DFT results

The (02-21) facet of ErMg3Ni8 (R3m) (no spin) was studied in DFT-r2SCAN, where its surface energy equals 1.91 J/m².
The (331) surface of Hf2TcZn (Fm-3m) was studied in DFT-r2SCAN, where its surface energy equals 2.14 J/m².
Within DFT-r2SCAN, the (111) facet of fluorite-type NiSi2 (no spin) is found to have a surface energy of 1.14 J/m².
The (10-10) surface of CsTaTe3 (P63/mmc) was studied in r²SCAN+rVV10, where its surface energy equals 0.18 J/m².
Within DFT-r2SCAN, the (0001) surface of Th2TiAl3 (R-3m) is found to have a surface energy of 1.56 J/m².
The (011) facet of orthorhombic Ba2SiO4 was studied in DFT-r2SCAN, where its surface energy equals 0.84 J/m².
The (111) surface of Dy4NiAl (F-43m) (no spin) was studied in DFT-r2SCAN, where its surface energy equals 1.21 J/m².
Within r²SCAN+rVV10, the (20-21) surface of Sr2(NO3)(OH)3 (P-62m) (remark: may be polar) is found to have a surface energy of 0.73 J/m².
The (21-30) facet of K2LiMnH6 (P-3m1) was studied in DFT-r2SCAN, where its surface energy equals 0.34 J/m².
Within DFT-r2SCAN, the (101) surface of Mg2Ru2O7 (I4122) is found to have a surface energy of 1.10 J/m².
The (110) facet of ZrWN2 (P4/mmm) was studied in DFT-r2SCAN (remark: perhaps lowered by a distortion), where its surface energy equals 1.06 J/m².
The (100) surface of Na2CuAs (Cmcm) was studied in r²SCAN+rVV10, where its surface energy equals 0.50 J/m².
Within DFT-r2SCAN, the (201) surface of Mg5SeS4 (C2/m) is found to have a surface energy of 0.62 J/m².
The (11-21) facet of Mg2In (P-62m) was studied in DFT-r2SCAN, where its surface energy equals 0.62 J/m².
The (101) facet of SrZrO3 (Pnma) was studied in DFT-r2SCAN, where its surface energy equals 1.26 J/m².
Within DFT-r2SCAN, the (100) facet of Be2GeSiP4 (I-4) is found to have a surface energy of 1.24 J/m².
The (112) facet of CsCu2P (I41/amd) was studied in r²SCAN+rVV10, where its surface energy equals 0.69 J/m².
Within DFT-r2SCAN, the (211) facet of Sc4Os7Ge6 (Im-3m) is found to have a surface energy of 1.83 J/m².
The (10-12) facet of Cs3NbCl8 (P63mc) was studied in r²SCAN+rVV10, where its surface energy equals 0.18 J/m².
Within DFT-r2SCAN, the (111) facet of Ta2V3B6 (Cmmm) is found to have a surface energy of 3.12 J/m².
The (001) surface of Ta3Nb2B6 (Amm2) was studied in DFT-r2SCAN, where its surface energy equals 3.67 J/m².
The (010) surface of GeTe2 (Ibam) was studied in r²SCAN+rVV10, where its surface energy equals 0.18 J/m².
Within DFT-r2SCAN, the (201) facet of Sc4SbS3 (Cmmm) is found to have a surface energy of 0.49 J/m².
Within DFT-r2SCAN, the (101) facet of SrCaAl4O8 (Imm2) is found to have a surface energy of 1.59 J/m².